{"formula": "intermetallic RuCo3CuAl3", "sg": "P4mm, No. 99", "case": "Ga-for-Al substitution (next to 8 Al, 4 Co, 1 Cu and 1 Ru), 1 in 12", "xc": "r2SCAN meta-GGA", "unit cell dimension a [Å]": 3.005, "length of lattice vector c [Å]": 10.92, "⟨d⟩ from the doped site to its 14 NNs [Å]": 2.718, "per-atom volume change ΔV/V_0 [%]": 0.050}